When gaseous IrI (name: iridium monoiodide) is calculated with ωB97X-D3(BJ), the Ir–I interatomic distance is 2.461 Å. We ran ωB97X-D3(BJ) on the gas-phase protolysis Ir(acac)(CO)2 + HI → IrI(CO)2 + Hacac (Hacac: acetylacetone (enol), acac: acetylacetonate) and found that its length of the newly formed Ir–I bond in the first product is 2.52 Å, its MBO(Ir–I) for the new bond in the first product is 1.04, its Hirshfeld atomic charge of iridium in product 1 is 0.05 e, its H-O distance (new bond, second product) is 1.01 Å and its BO_Mayer(H–O) of the new bond in product 2 is 0.86.